Calculated properties

* YTa2O5N (Pc): HSEsol computed bandgap energy 4.30 eV
* Be2VN3 (Cc): r²SCAN computed direct gap Eg^dir 2.47 eV
* CsRu(CN)3 (Fm-3m): r2SCAN+rVV10 G 31 GPa, Young's modulus E 85 GPa
* PbSi2O6 (P-31m): r2SCAN+rVV10 G 130 GPa, Young's modulus E 326 GPa
* Hf7ZrO16 (P1): r2SCAN with independent particles and G0W0's gap, at long wavelengths Δn(ω→0) in the IPA 0.048, static refractive index in the independent-particle approximation 2.07
* MoB (P21/m), spin-orbit: if heavy: linear response in r2SCAN λe-ph 0.87
* Na2CuTiO4 (C2/c): r2SCAN+U, with HSE06's ε∞ top of the phonon spectrum at Γ with the LO–TO correction applied 743 cm^-1, Δn(0) 3.48
* ZnAl2SiAs4 (P-42m), temperature: 300: Boltzmann equation in PET-MAD, on a structure that the potential relaxed and DFT didn't proportion of lattice thermal conductivity due to interband phonon tunnelling at 300 K (Boltzmann transport, machine-learned interatomic potential) 0.29 %, Γ_4ph/Γ_total of heat-carrying modes (300 K, BTE, ML potential) 13.0 %, mean free path above which phonons carry half of the heat at 300 K (Boltzmann transport, machine-learned potential) 245.7 nm, a-axis lattice thermal conductivity at 300 K (BTE, machine-learned potential) 36.21 W m⁻¹ K⁻¹, lattice contribution to the thermal conductivity along b at 300 K (Boltzmann transport, ML interatomic potential) 36.21 W m⁻¹ K⁻¹, κph ∥ c (300 K, BTE, ML potential) 38.07 W m⁻¹ K⁻¹
* CsAgSiTe3 (P2221): HSE computed direct gap Eg^dir 1.85 eV
* Ba2Bi2TiNb2O12 (R-3m): HSE enthalpy of formation -2.50 eV/atom
* LiPd2Be15 (P3m1), (01-12) surface: r²SCAN γ_surf 2.25 J/m²
* SmPd5Ag2 (I4/mmm): r²SCAN phonon-limited resistivity at 300 K along the most conductive direction (r2SCAN) 9.17 μΩ·cm, ratio of the largest to the smallest principal resistivity calculated with r2SCAN 1.07, r2SCAN electron-phonon resistivity at 77 K in the Ziman approximation 1.79 μΩ·cm, temperature coefficient of resistivity (TCR) due to electron-phonon scattering at 300 K, calculated with r2SCAN 0.349 % per K, Drude mean free time of electrons at 300 K from the r2SCAN functional 34.9 fs, intraband plasma energy at the r2SCAN level 3.86 eV
* Y2ZrN3 (P-3m1): r2SCAN, from the optical spectrum conduction-electron plasma energy 4.71 eV
* α-SnS (Pnma), temperature: 600, bands: hse06, carriers: holes, doping: 19: perturbation theory (r2SCAN) AMSET input high-frequency relative permittivity 12.4
* MgPdF6 (R-3): r2SCAN, quasi-harmonic to first order r2SCAN Grüneisen parameter γ at 300 K 0.73, isochoric temperature derivative of pressure at 300 K from r2SCAN 1.98 MPa/K
* Ti2Ni-type Hf2Ni, (111) surface plane, non-spin-polarized: r²SCAN work function 3.27 eV
* SnO2 (Pbca), temperature: 300: Boltzmann equation in r2SCAN BTE-calculated mean phonon thermal conductivity κph at 300 K using the r²SCAN functional 19.35 W m⁻¹ K⁻¹, κ_lat along the lowest-conductivity axis (T = 300 K, r²SCAN) 18.0 W m⁻¹ K⁻¹, ratio of κL in the most conductive direction to that in the least conductive at 300 K (Boltzmann transport, r²SCAN) 1.12, average frequency-normalised phonon linewidth at 300 K (Boltzmann transport, r2SCAN) 0.82 %, Wigner coherence term as a fraction of the total lattice thermal conductivity at 300 K (r2SCAN, Boltzmann transport) 1.98 % [measured: SnO2 (P42/mnm): thermal conductivity 30.3 W/(m K) (ceramic, 311 K, 98% SnO2, bulk density 6.62 g/cm3)]
* GaAlO3 (P63/mmc), temperature: 300, grain: 20, mass of: Al, mass: 69.7: Boltzmann equation in r2SCAN, with Al's mass set to 69.7 share of κ_lat due to interband phonon tunnelling at 300 K (r2SCAN, Boltzmann equation, mass substitution on one element) 3.28 %, Γ_4ph/Γ_total of heat-carrying phonons at 300 K (r2SCAN, BTE, mass of one element changed) 3.6 %, phonon mean free path at 50% cumulative lattice thermal conductivity at 300 K (BTE, r2SCAN, one element's mass changed) 22.2 nm, r2SCAN phonon thermal conductivity in the a direction at 300 K from Boltzmann transport theory with one element's mass artificially altered 13.40 W m⁻¹ K⁻¹, κl,b (300 K, BTE, r2SCAN, mass substitution on one element) 13.40 W m⁻¹ K⁻¹, κph ∥ c (300 K, phonon BTE, DFT-r2SCAN, modified mass for one element) 12.16 W m⁻¹ K⁻¹
* NiMnO3 (R-3), temperature: 300: Boltzmann equation in PET-OMat, on a structure that the potential relaxed and DFT didn't mean lattice thermal conductivity κL at 300 K (BTE, machine learning potential) 19.30 W m⁻¹ K⁻¹, maximum directional lattice thermal conductivity κ_lat at T = 300 K (BTE with MLIP force constants) 19.98 W m⁻¹ K⁻¹, lattice contribution to the thermal conductivity at 300 K, minimized over direction (Boltzmann equation, ML interatomic potential) 17.95 W m⁻¹ K⁻¹, anisotropy factor κ_lat(max)/κ_lat(min) at T = 300 K from the BTE with MLIP force constants 1.11, isotropic average of κl at 300 K in the absence of isotopic disorder (MLFF-based Boltzmann transport calculation) 19.61 W m⁻¹ K⁻¹, mean frequency-normalised phonon linewidth at 300 K from MLIP-based Boltzmann transport 1.00 %
* Be6SnTe8 (P-42m): r2SCAN+rVV10 net magnetic moment μ 0.00 μB per atom
* GaTaO4 (Pnc2): r²SCAN mean atomic volume 10.6 Å^3/atom
* CuIn (P6/mmm): r2SCAN+rVV10, from the Fermi surface mean plasma energy ħω_p 6.59 eV
* ErCo2B2C (I4/mmm): r²SCAN bulk modulus B 191 GPa
* Ba4PdAs2 (Cc): r2SCAN+rVV10 net magnetic moment μ 0.00 μB per atom
* Bi17W3O33 (P1): HSE06, on the structure from r2SCAN+U, of the electrons alone, at long wavelengths birefringence 0.203, n 2.419
* GeSeS (Pnna): vdW-DF-cx calculated density 4.33 g/cc, ΔE vs. competing phases 19 meV per atom [measured: GeSeS (α): density 4 g/cm³]
* Y2PSe (P4/mmm): r2SCAN+rVV10 mean atomic volume 23.1 Å^3/atom
* YBO3 (R32): r2SCAN+rVV10 computed bandgap energy 5.34 eV
* B-phase VO2: r2SCAN, from the optical spectrum conduction-electron plasma energy 1.51 eV
* Li2ZnTe2 (Fdd2): DD-r2SCANH with spin-orbit coupling computed bandgap energy 2.93 eV
* MgHgSi (F-43m): r²SCAN computed bandgap energy 0.00 eV
* Cd5Te4S (R3m): r²SCAN mean atomic volume 33.1 Å^3/atom